compound  symmetry  system  functional  remark  result  experiment
Ge₂SSe  P2₁/c  -  TASK  -  average electron effective mass 0.28 m0  -
HfGeO₄ (hafnium germanate)  P4̄m2  -  DFT-PBE  -  average electron effective mass 0.24 m0  -
LiVNI  P6̄m2  -  PBE+D3(BJ)  doubtful  heat of formation -0.37 eV atom⁻¹  -
Zn₂SSe  R3̄m  -  DFT-PBEsol  -  heat of formation -0.46 eV atom⁻¹  -
MgAu₃  Pm3̄m  -  SevenNet-0 (machine-learned potential)  -  heat of formation -0.40 eV atom⁻¹  -
Rb5NaSe3  P-62m  -  DFT-PBE  -  volume per atom 42.7 A^3/atom  -
Ta₄NiAl₁₁  C222  +1% (001) biaxial strain  EAM (force field)  doubtful: it relaxed to a cell whose proportions differ from the given one's by over 8%  volume per atom 17.7 A^3/atom  -
rock-salt nickel monoxide  -  -  AM05  not the ground state  density of states N(E) averaged over approximately E_F ± 0.2 eV 0.983 states/eV per atom; ⟨v_F⟩ 4.036 10⁵ m/s; spin polarisation near the Fermi level -3.26 %; maximum local spin moment 0.156 μ_B  ordered moment = 2 μB (for Ni, bulk)